Simulation summary

Calculations on Ba4PdAu2 in C2/m with r2SCAN meta-GGA yield a reflectance (450 nm) of 24 %, a reflectance (550 nm) of 53 %, a reflectance (633 nm) of 55 % and a reflectance (650 nm) of 56 %.
Calculations on MnSbO4 in Cmmm with r²SCAN+U+rVV10 shifted to the HSE06 gap yield a refractive index at 589 nm (along a) of 2.09, a refractive index at 589 nm (along b) of 1.97 and a refractive index at 589 nm (along c) of 2.24.
Calculations on NiAs-type IrSb with r2SCAN meta-GGA yield an elastic constant (C11) of 248 GPa, an elastic constant (C12) of 156 GPa, an elastic constant (C13) of 113 GPa, an elastic constant (C33) of 352 GPa and an elastic constant (C44) of 76.0 GPa.
With HSE06 hybrid DFT, we obtain for CeFe2F8 in No. 8 a calculated band gap of 1.28 eV.
Calculations on Ru3RhAl4 in I4/mmm with r2SCAN meta-GGA yield a volume of 13.2 Å³/atom.
With r2SCAN meta-GGA, we obtain for zirconium ruthenium boride (Zr<sub>3</sub>RuB<sub>7</sub>) in Cmcm, no. 63 a mean interband ε2 from 800 to 2500 nm of 34.
Calculations on La2RuCuC in No. 123 with r2SCAN meta-GGA yield a volume of 21.7 Å³/atom.
Calculations on nickel cobalt sulfide (NiCoS<sub>4</sub>) in P2/m, no. 10 with r²SCAN+rVV10 yield an elastic constant (C11) of 69.8 GPa, an elastic constant (C12) of 27.9 GPa, an elastic constant (C13) of 27.2 GPa, an elastic constant (C22) of 217 GPa, an elastic constant (C23) of 71.7 GPa and an elastic constant (C33) of 214 GPa.
Calculations on iron tin tungsten oxide (FeSnWO<sub>6</sub>) in C2/c, no. 15 with HSE06 hybrid DFT yield a calculated band gap of 1.87 eV.
Calculations on C<sub>6</sub>H<sub>6</sub>CdN<sub>4</sub>O<sub>4</sub> in P-1, no. 2 with r²SCAN+rVV10 yield a shear modulus of 6.3 GPa, a Young's modulus of 17.0 GPa, a Poisson ratio of 0.35, a density of 2.34 g/cm³, a hydrostatic bulk modulus of 16.3 GPa and a universal anisotropy index of 10.
Calculations on intermetallic Sc<sub>2</sub>ZrFe in Cmcm, no. 63 with r2SCAN meta-GGA yield a mean Bader basin volume (Sc) of 13.8 Å³, a mean Bader basin volume (Zr) of 26.9 Å³ and a mean Bader basin volume (Fe) of 27.6 Å³.
Calculations on perovskite rubidium copper trifluoride in I4/mcm, no. 140 with r²SCAN+U yield a field gradient Vzz (Rb) of 0.023 ×10²¹ V/m², a field gradient's asymmetry (Rb) of 0.00, a quadrupole coupling size (Rb) of 0.075 MHz, a highest NQR line (Rb) of 0.037 MHz, a field gradient Vzz (Cu) of -20.2 ×10²¹ V/m² and a field gradient's asymmetry (Cu) of 0.43.
With r²SCAN shifted to the HSE06 gap, we obtain for CaPtTeO6 in P-31c a refractive index at 589 nm (across c) of 2.16 and a refractive index at 589 nm (along c) of 1.95.
Calculations on Zr2SeS3 in C2/m with r²SCAN+rVV10 yield an elastic constant (C44) of 31.0 GPa, an elastic constant (C55) of 34.7 GPa, an elastic constant (C66) of 25.6 GPa, an elastic constant (C15) of -18.8 GPa, an elastic constant (C25) of -9.0 GPa and an elastic constant (C35) of -30.8 GPa.
With r²SCAN+rVV10, we obtain for C<sub>16</sub>H<sub>14</sub>F<sub>2</sub>N<sub>2</sub>O<sub>2</sub> in P-1, no. 2 an electrons per atom (filled shells, N 2p) of 3.8, a band centre from the valence band top (filled shells, N 2p) of -5.96 eV, an electrons per atom (filled shells, F 2p) of 5.2 and a band centre from the valence band top (filled shells, F 2p) of -5.77 eV.
Calculations on potassium uranium chloride (KUCl<sub>4</sub>) in C2/c, no. 15 with r²SCAN+U yield an energy above hull of 93 meV/atom and a density of 3.87 g/cm³.
With r2SCAN meta-GGA, we obtain for scandium titanium germanide (ScTiGe) in P4/nmm, no. 129 an electrons per atom (filled shells, Sc 3d) of 1.8, a band centre from the Fermi level (filled shells, Sc 3d) of -1.77 eV, an electrons per atom (filled shells, Ti 3d) of 2.9, a band centre from the Fermi level (filled shells, Ti 3d) of -1.49 eV, an electrons per atom (filled shells, Ge 4s) of 1.4 and a band centre from the Fermi level (filled shells, Ge 4s) of -8.85 eV.
Calculations on C<sub>2</sub>H<sub>12</sub>N<sub>6</sub>O<sub>8</sub>S<sub>2</sub>Zn in I-42d, no. 122 with r²SCAN+rVV10 yield a distance to the next valence band of 0.00 eV.
Calculations on magnesium vanadium selenide (MgV<sub>2</sub>Se<sub>4</sub>) in C2/m, no. 12 with r2SCAN meta-GGA yield a shear modulus of 39.2 GPa, a Young's modulus of 97.7 GPa, a Poisson ratio of 0.25, a density of 5.10 g/cm³, a hydrostatic bulk modulus of 63.6 GPa and a universal anisotropy index of 0.27.
Calculations on fcc Fe in Fm-3m with r2SCAN meta-GGA yield a reflectance (450 nm) of 49 %, a reflectance (550 nm) of 57 %, a reflectance (633 nm) of 60 % and a reflectance (650 nm) of 60 %.
Calculations on intermetallic Sr<sub>2</sub>Ga in C2/m, no. 12 with r²SCAN+rVV10 yield a magnetic moment of 0.00 μB/atom.
With r²SCAN+rVV10, we obtain for C<sub>2</sub>H<sub>7</sub>N<sub>7</sub> in Pnma, no. 62 an energy above hull of 190 meV/atom, a cohesive energy of 4.13 eV/atom and a density of 1.40 g/cm³.
With r2SCAN meta-GGA, we obtain for zirconium rhodium zinc germanide (ZrRh<sub>4</sub>Zn<sub>2</sub>Ge) in P4/mmm, no. 123 an interband ε2 (3 eV) of 17 and an interband ε2 (5 eV) of 11.
With r²SCAN+U shifted to the HSE06 gap, we obtain for O13 P3 Ti3 in P2<sub>1</sub>/m, no. 11 a refractive index at long wavelengths of 1.84, an electronic permittivity of 3.38, a refractive index at 589 nm of 1.91, a birefringence at long wavelengths of 0.023, a birefringence at 589 nm of 0.047 and an onset of direct absorption at 1 per μm of 2.28 eV.